Computed values

Task: estimate the HSE06 result for an O vacancy with added F near the interface of Al2O3 on Ga-terminated GaAs(001) (0.1 Å into the amorphous Al2O3 from interface 1, the upper cation-terminated (001) face of GaAs against Al2O3) (remark: one site in one model; includes a wider rearrangement of the stack; a lower structure may be missing; not checked against measurements).
Answer: passivation reaction energy Er (products minus reactants) using F₂ molecules as the reference, with the Fermi level halfway between the GaAs band edges -3.53 eV and passivation ΔE (exothermic negative) for reaction with HF giving off 1/2 H₂, Fermi level at gap center of GaAs -0.62 eV